Computed values

Calculations on the Ag_Cd defect in ordered Mg0.5Cd0.5S0.5Te0.5 in P3m1 (with 25% silver and +1% equibiaxial strain parallel to (0001) in the ordered crystal's frame) with HSEsol yield a calculated largest spacing between adjacent energy levels near the Fermi level of 1.574 eV and a calculated E_gap (HOMO-LUMO) of 0.000 eV. Calculations on ordered Sn0.25Ge0.75(10-10) in P-3m1 (10.8-Å-thick slab passivated with hydrogen) with PBEsol yield a calculated band-gap energy of 0.2 eV. Calculations on EuGe2-type CaSi2(11-20) in P-3m1 (film 3.9 angstroms in thickness) with LDA yield an electronic density of states near the Fermi level (within about 0.2 eV) of 0.428 states/eV per atom. Calculations on an isolated sheet of HfO3Sn in R-3 (2 ML) with HSE06@PBE yield an ionization potential of 5.6 eV. With rev-vdW-DF2, we obtain for the neutral V_W defect in S2Se2TaW in P3m1 (24-atom supercell) an average nearest-neighbor outward relaxation at the defect site of 0.021 Å and a maximum atomic displacement in the host lattice of 0.116 Å. With PBEsol, we obtain for Ru3W(0001) in P63/mmc (film 4.3 angstroms in thickness) an electronic density of states near the Fermi level (within about 0.2 eV) of 1.121 states/eV per atom. With PBEsol, we obtain for Sb substituting for Ge in GeSi2 in P-3m1 (1 in 8) a unit cell dimension a of 3.925 Å, a c lattice constant of 9.569 Å, an average bond length at the dopant site (4 nearest neighbors) of 2.588 Å and a change in average atomic volume of 1.365 %. Calculations on CaP3 in C2/m with optB88-vdW yield an atomic volume of 20 Å³ per atom. With PBEsol, we obtain for the (11-20) surface of CuPt-ordered Ga2AsSb in R3m (8.3 Å film) an average nearest-neighbor distance ⟨dNN⟩ of 2.493 Å, a geometric slab thickness excluding atomic radii of 7.195 Å and a minimum distance between any two atoms of 2.436 Å. Calculations on CdO4S in Cmcm with PBEsol yield a calculated band-gap energy of 3.2 eV. Calculations on GaTe2Tl in I4/mcm with PET-MAD-S 1.6 (machine-learned potential) yield a G_VRH of 12.38 GPa, a Hill Young's modulus EH of 31.61 GPa, a C11 of 35.75 GPa, a C12 of 15.86 GPa, a C13 of 13.15 GPa and a C33 of 60.38 GPa. Calculations on a neutral Cd-on-Zn antisite in ZnCd3Te4 in P-43m (32-atom cell, from the pure elements) with PBE+D3(BJ) (remark: doubtful: it includes the strain energy of another functional's geometry) yield a formation energy of 0.2 eV. Calculations on Cd substituting for In in InGa3Se3S in P3m1 (under +2% of biaxial strain in the (0001) plane (on the ordered crystal's own axes), 1 in 4) with PBE+D3(BJ) (remark: doubtful) yield a net μ_spin per cell of 0.186 μ_B and a maximum atom-resolved spin moment of 0.011 μ_B. Calculations on GeMn3(111) in Pm-3m (film 8.3 angstroms in thickness) with PBE yield a workfunction of 4.3 eV. Calculations on the (10-10) surface of 2H-SiC in P63mc (16.0 Å film, hydrogen-capped) with SCAN yield an ionization potential of 5.1 eV. Calculations on CdP2Si(11-20) in R3m (film 7.8 angstroms in thickness) with SevenNet-0 (machine-learned potential) yield a surface formation energy of 0.2 J/m². With PBE, we obtain for ordered In0.5Ga0.5P in P3m1 an atomic volume of 24 Å³ per atom. Calculations on NiSn2Zn in P-3m1 with LDA yield an electronic density of states near the Fermi level (within about 0.2 eV) of 0.389 states/eV per atom. With PBE+D3(BJ), we obtain for a sheet of 1T-TiSe2 in P-3m1 (3 layers) an energy of cleavage of 0.6 J/m². With optB88-vdW, we obtain for AsS3SbY4 in P-6m2 (remark: doubtful: differences from other cells or methods may come from unequal k-meshes, smearings or other settings) a bulk modulus B0 of 65 GPa. With PBE, we obtain for the neutral V_Si defect in stishovite (O2Si) (24-atom supercell, O-rich conditions) a formation energy of 5.6 eV. With PET-OMat-S (machine-learned potential), we obtain for the neutral V_Cs defect in Cs2F6Nb in P-3m1 (pure-element reservoirs, 27-atom supercell) a formation energy of 1.9 eV. Calculations on the Zr_Sc defect in Cd3Sc in P63/mmc (1-in-6 replacement) with PET-OMat-S (machine-learned potential) yield a substitution energy E_sub of 0.6 eV. With LDA, we obtain for an isolated sheet of Ge3PbS4 (remark: doubtful: the cell and its end members may not have kept one structure) an enthalpy of mixing from the two-dimensional end members PbS and GeS of the same structure type of 28.83 meV per atom. Calculations on In6SSe3Te2 in Cm with PBE+D3(BJ) yield a hole effective mass (harmonic mean over directions) of 0.242 m₀ and an excess enthalpy over a mechanical mixture of Cm In6Se5S and Cm In6Te5S of 7.832 meV per atom. With LDA, we obtain for Mn2SbTe5V in P3m1 a net spin moment of 1.3 μ_B/atom. With PBE, we obtain for γ-Ni(001) (film 8.7 angstroms in thickness) (remark: doubtful: it includes the strain energy of another functional's geometry) a surface formation energy of 2.2 J/m². Measurements on Ni (Fm-3m) find a mean surface energy of 1.9 J/m². With HSE06@PBE, we obtain for c-Si(001) (8.2-Å-thick slab passivated with hydrogen) an ionization potential of 5.5 eV. Calculations on N3TiZr2 in P-3m1 with PBE yield an electronic density of states near the Fermi level (within about 0.2 eV) of 0.357 states/eV per atom. With PBE+D3(BJ), we obtain for AgLi2Sb in Cmcm (remark: doubtful: the gap is so narrow that the bands may be inverted) an average electron effective mass of 0.20 m₀. With r2SCAN, we obtain for PbCl2-type H2Yb(110) (film 4.4 angstroms in thickness) (remark: doubtful: it includes the strain energy of another functional's geometry) a surface formation energy of 1.0 J/m². With PET-OMAD-S (machine-learned potential), we obtain for MoSi6W2 in C222 a G_VRH of 134.9 GPa, a Hill Young's modulus EH of 333.4 GPa, a Hill-averaged Poisson ratio of 0.236, a polycrystalline longitudinal sound velocity of 6.668 km/s, a polycrystalline transverse sound velocity of 3.919 km/s and a Debye characteristic temperature from elastic data of 546.1 K.